Task: estimate the r²SCAN result for Ca6SSe3Te2 in C2/m, No. 12.
Answer: volumetric mass density 3.816 g/cm³, average nearest-neighbor distance 2.962 Å, a 18.66 Å, b-axis lattice constant 4.272 Å, cell length c 8.577 Å and ∠(a, c) of the conventional cell 103.2 degrees

Q: What does r²SCAN give for AgCa2Br5 in C2/c?
A: The volumetric mass density is 4.369 g/cm³, the average nearest-neighbor distance is 2.866 Å, the a is 16.48 Å, the b-axis lattice constant is 7.082 Å, the cell length c is 7.674 Å and the ∠(a, c) of the conventional cell is 93.99 degrees.

Q: What does GGA-PBEsol give for TiAgCl6 in P-1, No. 2?
A: The volumetric mass density is 3.015 g/cm³, the average nearest-neighbor distance is 2.335 Å, the a is 5.619 Å, the b-axis lattice constant is 6.518 Å, the cell length c is 6.792 Å and the average Cl-site bond length (first coordination sphere) is 2.373 Å.

Q: What does r²SCAN give for Sr2InNbO6 in Fm-3m, No. 225?
A: The volumetric mass density is 5.824 g/cm³, the average nearest-neighbor distance is 2.170 Å, the a is 8.175 Å and the mean distance between the indium site and the 6 closest atoms is 2.116 Å.